Computed values

Compound	System	Theory	Remark	¹⁷O quadrupolar coupling constant C_Q [MHz]
amorphous InGaZnO$_{4}$	O atom (bonded to 2 In, 1 Ga and 1 Zn; 3.26 Å from the defect) at an O vacancy (charge 0; the missing O was bonded to 3 In and 1 Ga; nearest metals In at 1.9 Å, In at 2.0 Å, In at 2.5 Å, Ga at 2.5 Å and Ga at 2.9 Å)	HSE06 on r²SCAN geometries	such values missed their lab check; a learned potential made the glass	-3.00